With r²SCAN, we obtain for Y3Rh8Bi (space group R3m) an elastic constant (C11) of 238 GPa, an elastic constant (C12) of 126 GPa, an elastic constant (C13) of 119 GPa, an elastic constant (C33) of 262 GPa, an elastic constant (C44) of 46.5 GPa and an elastic constant (C14) of -0.5 GPa.
With r²SCAN+U, we obtain for ScVF7 (space group Cmcm) a bulk modulus of 93 GPa.
Calculations on SmNiGa4 (space group Cmcm) with r²SCAN yield a states at the Fermi level per eV per atom of its element (Sm 5d) of 0.43, a states at the Fermi level per eV per atom of its element (Ni 3d) of 0.32, a states at the Fermi level per eV per atom of its element (Ga 4s) of 0.049 and a states at the Fermi level per eV per atom of its element (Ga 4p) of 0.21.
With r²SCAN+U+rVV10, we obtain for CrF5 (space group P2_1) an elastic constant (C11) of 43.9 GPa, an elastic constant (C12) of 5.5 GPa, an elastic constant (C13) of 7.5 GPa, an elastic constant (C22) of 21.2 GPa, an elastic constant (C23) of 8.8 GPa and an elastic constant (C33) of 29.5 GPa.
Calculations on Sc4TeSe (space group P2_1/m) with r²SCAN yield an electrons per atom (filled shells, Se 4p) of 4.6 and a band centre from the Fermi level (filled shells, Se 4p) of -5.27 eV.
Calculations on InPSeS3 (space group P1) with r²SCAN+rVV10 yield an elastic constant (C44) of 22.2 GPa, an elastic constant (C55) of 23.3 GPa, an elastic constant (C66) of 14.2 GPa, an elastic constant (C14) of 0.6 GPa, an elastic constant (C15) of -0.9 GPa and an elastic constant (C16) of -0.3 GPa.
Calculations on KPb2Cl6 (space group P4_2/mnm) with r²SCAN+rVV10 yield a permittivity at 633 nm (ε1) of 3.3 and a permittivity at 633 nm (ε2) of 1.4.
With r²SCAN, we obtain for Sc2ZrRu5B2 (space group P4/mbm) a states at the Fermi level of 0.65 per eV per atom.
With r²SCAN, we obtain for AgSe (space group C2/c) a reflectance (450 nm) of 45 %, a reflectance (550 nm) of 57 %, a reflectance (633 nm) of 58 % and a reflectance (650 nm) of 59 %.
With r²SCAN+rVV10, we obtain for C4H16As2N2O8 (space group P2_1/c) a mean Bader basin volume (C) of 7.8 Å³, a mean Bader basin volume (H) of 3.6 Å³, a mean Bader basin volume (As) of 8.0 Å³, a mean Bader basin volume (O) of 17.5 Å³ and a mean Bader basin volume (N) of 10.7 Å³.
Calculations on MgPtAl2 (space group Cmcm) with r²SCAN yield a nearest neighbours (Pt–Al) of 2.55 Å and a nearest neighbours (Mg–Pt) of 2.64 Å.
Calculations on Nb3I7Br (space group Cm) with r²SCAN+rVV10 yield a hole mass (along a) of 1.5 m_e and a hole mass (along b) of 1.5 m_e.
Calculations on V14MoAl (space group P4/mmm) with r²SCAN yield a field gradient Vzz (Al) of 0.19 ×10²¹ V/m², a field gradient's asymmetry (Al) of 0.00, a quadrupole coupling size (Al) of 0.658 MHz and a highest NQR line (Al) of 0.197 MHz.
Calculations on T-GdTaO4 with r²SCAN yield an electrons per atom (filled shells, Gd 5d) of 1.1, a band centre from the valence band top (filled shells, Gd 5d) of -2.86 eV, an electrons per atom (filled shells, Gd 4f) of 7.1, a band centre from the valence band top (filled shells, Gd 4f) of -1.98 eV, an electrons per atom (filled shells, Ta 5d) of 2.4 and a band centre from the valence band top (filled shells, Ta 5d) of -3.28 eV.
With r²SCAN, we obtain for PrCoGe2 (space group Cmcm) a plasma frequency of 2.62 eV, a rms Fermi velocity of 3.73 ×10⁵ m/s, a resistivity times mean free path of 29.8 ×10⁻¹⁶ Ω m², a lowest plasma frequency of 1.84 eV, a highest plasma frequency of 3.33 eV and a resistivity times mean free path along best axis of 20.9 ×10⁻¹⁶ Ω m².
Calculations on La2OCl3 (space group C2/m) with r²SCAN+rVV10 yield an electron mass (at 12° from [101]) of 4.9 m_e, an electron mass (at 13° from [10−1]) of 6.0 m_e and an electron mass (along b) of 6.1 m_e.
Calculations on Pa2N3H (space group C2/m) with r²SCAN yield a mean Bader charge (Pa) of 2.59 e, a mean Bader charge (N) of -1.53 e and a mean Bader charge (H) of -0.58 e.
With r²SCAN, we obtain for Hg2P3Br (space group Pbcn) a volume of 24 Å³/atom.
With r²SCAN, we obtain for MgAl5 (space group P1) a unscreened plasma energy of free electrons of 10.22 eV, a least unscreened plasma energy over polarisations of 9.84 eV, a lowest plasmon of 15.11 eV, a plasmonic quality −ε1/ε2 at 633 nm of 3.2, a sunlight absorbed by an opaque piece of 8 % and a daylight through a 10 nm film of 10 %.
Calculations on NdCo2B2 (space group I4/mmm) with r²SCAN yield a formation energy of -0.5 eV/atom.
Calculations on ScTiN2 (space group R-3m) with r²SCAN yield a states at the Fermi level of 0.32 per eV per atom.
Calculations on RbNaAgAs (space group P2_1/m) with r²SCAN+rVV10 yield a formation energy of -0.4 eV/atom.
With r²SCAN, we obtain for Fe5NiSi2 (space group P-4m2) a states at the Fermi level per eV per atom of its element (Fe 3d) of 0.70, a states at the Fermi level per eV per atom of its element (Ni 3d) of 0.41 and a states at the Fermi level per eV per atom of its element (Si 3p) of 0.20.
Calculations on EuAgScS3 (space group C2/m) with r²SCAN yield a nearest neighbours (Ag–S) of 2.46 Å, a nearest neighbours (Sc–S) of 2.60 Å and a nearest neighbours (Eu–S) of 2.91 Å.